r2SCAN+rVV10 predicts that Pb₅SeS₄ in C2/m, No. 12 has an electron mass (along b) of 0.19 m_e and an electron mass (across that direction) of 0.18 m_e.
r2SCAN gives MgZn2-type LuOs₂ an absorption of a small sphere in water (400 to 700 nm) of 11 μm²/μm³ and an absorption of a small sphere in water (700 to 1350 nm) of 3.8 μm²/μm³.